First-principles data

[DFT-r2SCAN] C_Si at the coincidence interface of tetragonal MoSi2(110) with α-quartz SiO2(0001) terminated by O, area per solute 1.59 nm², supercell with 9:7 surface cells, rotation angle 19°, in-plane strains in SiO2 of 4.4% and 4% (remark: not checked against measurements; an idealized interface, with no sites tried inside the SiO2; the partner has distorted; the conductor would break within itself first; the fracture surfaces are metastable; the bare oxygen-rich face may have a lower form): surface segregation energy of a substitutional solute from bulk MoSi2 onto the MoSi2 fracture surface (< 0 when bound) = -3.78 eV